Simulation summary

- dissociative attachment process e + BrO2 → O⁻ + BrO in the gas phase: PBE0-D3(BJ)//ωB97X-D3(BJ) (remark: not checked against measurements) thermochemical threshold Eth(0 K) 0.69 eV
- formation of the MoHCl3⁺/H⁻ ion pair in electron collisions with free MoH2Cl3 molecules: ωB97M-V//ωB97X-D3(BJ) (remark: not checked against measurements) thermochemical threshold Eth(0 K) 10.13 eV
- dissociative electron attachment to gas-phase WF4 yielding WF3⁻ + F: CCSD(T)//ωB97X-D3(BJ) (remark: not checked against measurements) thermochemical threshold Eth(0 K) 4.14 eV
- gas-phase dissociative ionization e⁻ + SiCl(NHMe) → Si(NHMe) + Cl⁺ + 2 e⁻: CCSD(T)//ωB97X-D3(BJ) (remark: not checked against measurements) thermochemical threshold Eth(0 K) 17.38 eV
- gas-phase dissociative ionization e⁻ + BCl2(dmae) → BCl(dmae)⁺ + Cl + 2 e⁻, dmae: 2-dimethylaminoethoxo: r2SCAN-D4//ωB97X-D3(BJ) (remark: not checked against measurements) thermochemical threshold Eth(0 K) 9.42 eV
- gas-phase dissociative electron attachment e⁻ + MgEt(NH2) → Mg(NH2)⁻ + C2H5: B2GP-PLYP-D3(BJ)//ωB97X-D3(BJ) (remark: not checked against measurements) thermochemical threshold Eth(0 K) 1.39 eV
- the gas-phase dissociative electron attachment e⁻ + AlH2(vinyl) → AlH2⁻ + C2H3: CCSD(T)//ωB97X-D3(BJ) (remark: not checked against measurements) thermochemical threshold Eth(0 K) 2.78 eV
- e + VS → V+ + S- + e (ion-pair production, gas phase): CCSD(T)//ωB97X-D3(BJ) (remark: not checked against measurements; some of this molecule's thresholds have a large triples correction) thermochemical threshold Eth(0 K) 9.18 eV
- gas-phase dissociative electron attachment e⁻ + WF5(NEtMe) → WF5 + NEtMe⁻: PBE0-D3(BJ)//ωB97X-D3(BJ) (remark: not checked against measurements) thermochemical threshold Eth(0 K) 2.54 eV
- gas-phase dissociative ionization e⁻ + Sn(nBu)Cl3 → Sn(nBu)Cl2 + Cl⁺ + 2 e⁻: PBE0-D3(BJ)//ωB97X-D3(BJ) (remark: not checked against measurements) thermochemical threshold Eth(0 K) 16.70 eV
- the gas-phase dissociative electron attachment e⁻ + SiHCl2Br → SiCl2Br + H⁻: PBE0-D3(BJ)//ωB97X-D3(BJ) (remark: not checked against measurements) thermochemical threshold Eth(0 K) 3.04 eV
- gas-phase dissociative ionization e⁻ + Si(O)HMe → Si(O)H + CH3⁺ + 2 e⁻: r2SCAN-D4//ωB97X-D3(BJ) (remark: not checked against measurements) thermochemical threshold Eth(0 K) 13.46 eV
- gas-phase dissociative electron attachment e⁻ + BCl2(acac) → BCl2⁻ + acac, acac: acetylacetonato: B2GP-PLYP-D3(BJ)//ωB97X-D3(BJ) (remark: not checked against measurements) thermochemical threshold Eth(0 K) 4.56 eV
- gas-phase dissociative electron attachment e⁻ + TiMeCl → TiMe⁻ + Cl: CCSD(T)//ωB97X-D3(BJ) (remark: not checked against measurements) thermochemical threshold Eth(0 K) 4.18 eV
- the gas-phase dissociative ionization e⁻ + GeCl3I → GeCl2I + Cl⁺ + 2 e⁻: ωB97M-V//ωB97X-D3(BJ) (remark: not checked against measurements) thermochemical threshold Eth(0 K) 16.65 eV
- gas-phase EI fragmentation CHCl2I + e⁻ → [CHClI]⁺ + Cl + 2e⁻: PBE0-D3(BJ)//ωB97X-D3(BJ) thermochemical threshold Eth(0 K) 11.11 eV
- gas-phase ion-pair formation e⁻ + PCl2(OSiMe3) → PCl(OSiMe3)⁺ + Cl⁻ + e⁻: PBE0-D3(BJ)//ωB97X-D3(BJ) (remark: not checked against measurements) thermochemical threshold Eth(0 K) 7.14 eV
- the gas-phase dissociative ionization e⁻ + InMe2(dmp) → InMe2⁺ + dmp + 2 e⁻, dmp: 3-dimethylaminopropyl: ωB97M-V//ωB97X-D3(BJ) (remark: not checked against measurements) thermochemical threshold Eth(0 K) 9.10 eV
- gas-phase dissociative ionization e⁻ + Ni(iPr-amd) → Ni + iPr-amd⁺ (rearranged) + 2 e⁻, iPr-amd: N,N'-diisopropylacetamidinato: ωB97M-V//ωB97X-D3(BJ) (remark: not checked against measurements) thermochemical threshold Eth(0 K) 8.81 eV
- the gas-phase dissociative ionization e⁻ + ReO3(NH2) → ReO3⁺ + NH2 + 2 e⁻: CCSD(T)//ωB97X-D3(BJ) (remark: not checked against measurements; some of this molecule's thresholds have a large triples correction) thermochemical threshold Eth(0 K) 14.34 eV
- formation of the AlF⁺/H⁻ ion pair in electron collisions with free AlHF molecules: B2GP-PLYP-D3(BJ)//ωB97X-D3(BJ) (remark: not checked against measurements) thermochemical threshold Eth(0 K) 10.43 eV
- gas-phase dissociative ionization e⁻ + Hf(MeCp)Me(OMe) → Hf(MeCp)(OMe) + CH3⁺ + 2 e⁻: B2GP-PLYP-D3(BJ)//ωB97X-D3(BJ) (remark: not checked against measurements) thermochemical threshold Eth(0 K) 12.87 eV
- gas-phase dissociative ionization e⁻ + AsH2(OiPr) → AsH(OiPr)⁺ + H + 2 e⁻: r2SCAN-D4//ωB97X-D3(BJ) (remark: not checked against measurements) thermochemical threshold Eth(0 K) 10.56 eV
- process RhI(CO)3(g) + e⁻ → Rh(CO)3(g) + I⁺(g) + 2e⁻: ωB97M-V//ωB97X-D3(BJ) (remark: not checked against measurements; includes a large, rough spin-orbit shift) thermochemical threshold Eth(0 K) 13.00 eV